Task: estimate the rev-vdW-DF2 result for the surface reaction CH3NC(CH2)NCH3(a) → CH3NCNCH3(a) + CH2(a) on Si-terminated CoSi2(111) with Cl preadsorbed at 5.4 atoms nm⁻² (slab area 1.12 × 10⁻¹⁴ cm² per cell) (remark: the layer has a lower arrangement that the search missed; the surface itself rearranges; counts from the reactant's rearranged layer; the barrier may be too low, as DFT didn't follow the whole path).
Answer: breaking C–C bond length in the transition state 2.42 Å, absolute value of the transition-state imaginary frequency, frozen slab 248 cm^-1, net adsorbate charge at the transition state from Bader analysis -1.99 e and ΔZPE‡ (forward) -0.09 eV

Task: estimate the rev-vdW-DF2 result for decomposition of adsorbed CHCHCCHCHC to adsorbed CHCHCCHCH and adsorbed atomic carbon on the Rh(100) surface.
Answer: breaking C–C bond length in the transition state 1.63 Å, absolute value of the transition-state imaginary frequency, frozen slab 185 cm^-1, net adsorbate charge at the transition state from Bader analysis -0.93 e and ΔZPE‡ (forward) -0.06 eV

Q: What does rev-vdW-DF2 give for the reaction CHC(O)CCO* → CHC(C)O* + CO* on Ir(100)?
A: The breaking C–C bond length in the transition state is 1.88 Å, the absolute value of the transition-state imaginary frequency, frozen slab is 527 cm^-1, the net adsorbate charge at the transition state from Bader analysis is -0.71 e and the ΔZPE‡ (forward) is -0.05 eV.

Q: What does rev-vdW-DF2 give for the surface reaction CCHCHCC_ads → CHCC_ads + CHC_ads on Mo5Si3(110), Si termination?
A: The breaking C–C bond length in the transition state is 2.21 Å, the absolute value of the transition-state imaginary frequency, frozen slab is 307 cm^-1, the net adsorbate charge at the transition state from Bader analysis is -2.79 e and the ΔZPE‡ (forward) is -0.11 eV.